Within WC, BiInNi<sub>2</sub>O<sub>6</sub> (space group R3, #146) is found to have a DOS within ~0.2 eV of E<sub>F</sub> of 0.477 states/eV per atom. Within PBE+D3(BJ), copper gallium oxide (space group R3m, #160) (+2.4% biaxial strain in the (10-10) plane, other dimensions held) is found to have a DOS within ~0.2 eV of E<sub>F</sub> of 0.350 states/eV per atom and a mean magnitude of the group velocity on the Fermi surface of 1.819 10⁵ m/s. Au<sub>5</sub>Al (space group R32, #155) was studied in PBE, where its DOS within ~0.2 eV of E<sub>F</sub> equals 0.330 states/eV per atom. IrAgCd4Ga2 (space group R3m) was studied in optB88-vdW, where its DOS within ~0.2 eV of E<sub>F</sub> equals 0.422 states/eV per atom. LaFe<sub>2</sub>P<sub>2</sub> (space group I4/mmm, #139) was studied in LDA, where its DOS within ~0.2 eV of E<sub>F</sub> equals 0.736 states/eV per atom. Ag3Al5 (space group P4/mmm) (+2% biaxial strain in the (001) plane) was studied in LDA, where its DOS within ~0.2 eV of E<sub>F</sub> equals 0.344 states/eV per atom. Within LDA, Pb<sub>2</sub>BiTaO<sub>6</sub> (space group P4/mmm, #123) is found to have a DOS within ~0.2 eV of E<sub>F</sub> of 0.188 states/eV per atom. Within r2SCAN, ZrTiN<sub>2</sub> (space group R-3m, #166) (+3% biaxial strain in the (0001) plane, other dimensions held) is found to have a DOS within ~0.2 eV of E<sub>F</sub> of 0.377 states/eV per atom. Hf<sub>2</sub>TiMoSi<sub>4</sub> (space group Pmmm, #47) was studied in PBE, where its DOS within ~0.2 eV of E<sub>F</sub> equals 0.607 states/eV per atom. Ti2Zr2MoC5 (space group R3m) (+3% biaxial strain in the (0001) plane) was studied in RPBE, where its DOS within ~0.2 eV of E<sub>F</sub> equals 0.286 states/eV per atom. cubic Laves phase yttrium dialuminide was studied in PW91, where its DOS within ~0.2 eV of E<sub>F</sub> equals 0.590 states/eV per atom. Li<sub>2</sub>PtOsO<sub>6</sub> (space group R-3, #148) (-3% biaxial strain in the (0001) plane) was studied in LDA, where its DOS within ~0.2 eV of E<sub>F</sub> equals 0.405 states/eV per atom. Within RPBE, ZrW<sub>2</sub>Mo (space group P2/m, #10) (+3% shear strain between [001] and [010]) is found to have a DOS within ~0.2 eV of E<sub>F</sub> of 0.820 states/eV per atom, a mean magnitude of the group velocity on the Fermi surface of 4.733 10⁵ m/s, an energy relative to the unstrained structure of 3.678 meV per atom and a shear stress σ<sub>s</sub> of 2.180 GPa. PtNiSi<sub>2</sub> (space group Pmc2<sub>1</sub>, #26) (+1.2% uniaxial strain along [010]) was studied in vdW-DF-cx, where its DOS within ~0.2 eV of E<sub>F</sub> equals 0.270 states/eV per atom. Sc<sub>3</sub>NSe<sub>3</sub> (space group P-62m, #189) (+3% uniaxial strain along [11-20], other dimensions held) was studied in PBEsol, where its DOS within ~0.2 eV of E<sub>F</sub> equals 0.053 states/eV per atom, its energy relative to the unstrained structure equals 6.349 meV per atom and its uniaxial stress (tension positive) equals 3.573 GPa. barium iron niobate (space group P4/mmm, #123) was studied in r2SCAN (remark: not the ground state), where its DOS within ~0.2 eV of E<sub>F</sub> equals 0.144 states/eV per atom, its spin polarization ratio near the Fermi energy equals -51.25 % and its maximum atom-resolved spin moment equals 3.996 μB. Within LDA, a sheet of HfSnSe2Te2 is found to have a DOS within ~0.2 eV of E<sub>F</sub> of 0.270 states/eV per atom. MnPtP (space group F-43m) was studied in PBE, where its DOS within ~0.2 eV of E<sub>F</sub> equals 0.331 states/eV per atom, its mean magnitude of the group velocity on the Fermi surface equals 5.297 10⁵ m/s, its spin polarization ratio near the Fermi energy equals 99.49 % and its maximum atom-resolved spin moment equals 3.611 μB. silicon carbide (space group P6<sub>3</sub>/mmc, #194) was studied in r2SCAN, where its DOS within ~0.2 eV of E<sub>F</sub> equals 0.088 states/eV per atom and its relative energy vs. the R3m polymorph equals 850.9 meV per atom. rock-salt tantalum carbide (space group Fm-3m, #225) (-3% biaxial strain in the (001) plane, other dimensions held) was studied in PBE, where its DOS within ~0.2 eV of E<sub>F</sub> equals 0.297 states/eV per atom, its mean magnitude of the group velocity on the Fermi surface equals 10.04 10⁵ m/s, its energy relative to the unstrained structure equals 61.33 meV per atom and its average in-plane stress (tensile positive) equals -31.55 GPa. PbHgTe2 (space group R-3m) was studied in revTPSS, where its DOS within ~0.2 eV of E<sub>F</sub> equals 0.342 states/eV per atom and its mean magnitude of the group velocity on the Fermi surface equals 6.144 10⁵ m/s. Within PBEsol, Pb<sub>2</sub>BiVO<sub>6</sub> (space group P4/mmm, #123) (remark: not the ground state) is found to have a DOS within ~0.2 eV of E<sub>F</sub> of 0.198 states/eV per atom, a spin polarization ratio near the Fermi energy of 71.22 % and a maximum atom-resolved spin moment of 0.926 μB. LiAgSn (space group P6<sub>3</sub>/mmc, #194) was studied in PBE (remark: doubtful), where its DOS within ~0.2 eV of E<sub>F</sub> equals 0.260 states/eV per atom. cupric oxide (space group P4<sub>2</sub>/mmc, #131) was studied in LDA, where its DOS within ~0.2 eV of E<sub>F</sub> equals 0.547 states/eV per atom and its mean magnitude of the group velocity on the Fermi surface equals 3.069 10⁵ m/s. Within PBEsol, TaW<sub>2</sub>MoN<sub>4</sub> (space group P3m1, #156) (-1.2% biaxial strain in the (0001) plane) is found to have a DOS within ~0.2 eV of E<sub>F</sub> of 0.698 states/eV per atom, an energy relative to the unstrained structure of 3.280 meV per atom and an average in-plane stress (tensile positive) of -3.706 GPa. BiVSe<sub>4</sub> (space group Cmmm, #65) was studied in revPBE, where its DOS within ~0.2 eV of E<sub>F</sub> equals 0.755 states/eV per atom, its spin polarization ratio near the Fermi energy equals 39.63 % and its maximum atom-resolved spin moment equals 1.226 μB. CaY2CrO6 (space group R-3) was studied in PBE, where its DOS within ~0.2 eV of E<sub>F</sub> equals 0.564 states/eV per atom, its spin polarization ratio near the Fermi energy equals 100 % and its maximum atom-resolved spin moment equals 1.773 μB. Within vdW-DF-cx, Cr<sub>3</sub>GaO (space group Pm-3m, #221) (at 10 GPa) is found to have a DOS within ~0.2 eV of E<sub>F</sub> of 0.879 states/eV per atom. Within r2SCAN, VTiSi<sub>2</sub> (space group Cmmm, #65) is found to have a DOS within ~0.2 eV of E<sub>F</sub> of 0.608 states/eV per atom and a mean magnitude of the group velocity on the Fermi surface of 3.515 10⁵ m/s. Within PBE, TaNb<sub>2</sub>C<sub>3</sub> (space group P-3m1, #164) (-1.6% biaxial strain in the (0001) plane) is found to have a DOS within ~0.2 eV of E<sub>F</sub> of 0.328 states/eV per atom, an energy relative to the unstrained structure of 11.97 meV per atom and an average in-plane stress (tensile positive) of -10.22 GPa. Within LDA, VNbSe<sub>4</sub> (space group P-6m2, #187) (+1.6% biaxial strain in the (0001) plane, other dimensions held) is found to have a DOS within ~0.2 eV of E<sub>F</sub> of 0.752 states/eV per atom, a spin polarization ratio near the Fermi energy of -17.33 % and a maximum atom-resolved spin moment of 0.780 μB. Within WC, Nb2CGe MAX phase (space group P63/mmc) is found to have a DOS within ~0.2 eV of E<sub>F</sub> of 0.364 states/eV per atom.